Computed values

formula; system; functional; remark; result
chlorine substituting for oxygen in amorphous InGaZnO4 with a low density of 5.53 g/cm³; O site, original bond lengths Zn–O 2.07 Å, In–O 2.09 Å, In–O 2.15 Å, Zn–O 2.17 Å; HSE; "a learned potential made the glass; not checked against measurements; one site in one model"; "ΔE for filling V_O with ½Cl2 (q = 0 → +1, EF = E_CBM, negative if favorable) -1.49 eV; ΔE for filling V_O with ½Cl2 (q = +2 → +1, EF = E_CBM, negative if favorable) -1.78 eV"
the gas-phase reaction Hf(MeCp)2(CH3)2 + Si(NH2)4 → Hf(NHSi(NH2)3)(MeCp)2(CH3) + CH4; "second reactant: a molecular model of an amino group; surface modeled: silicon nitride"; r2SCAN-D4//ωB97X-D3(BJ); not checked against measurements; activation enthalpy at 298 K relative to the separated reactants on the singlet surface 53.6 kJ/mol